First-principles data

Within r2SCAN, orthorhombic HfTiNb2Si4 (Pmmm) is found to have a theoretical density of 6.861 g cm⁻³, a mean nearest-neighbour (NN) spacing of 2.614 Å, an a-axis lattice constant of 3.627 Å, a unit cell dimension b of 4.617 Å, a unit-cell edge length c of 7.580 Å and an average distance from the Nb site to its 6 nearest neighbors of 2.724 Å.
Within r2SCAN, Hf3SiCN3 (P4mm) is found to have a theoretical density of 11.15 g cm⁻³, a mean nearest-neighbour (NN) spacing of 2.146 Å, an a-axis lattice constant of 3.177 Å, a unit-cell edge length c of 9.108 Å and an average distance from the Si site to its 6 nearest neighbors of 2.266 Å.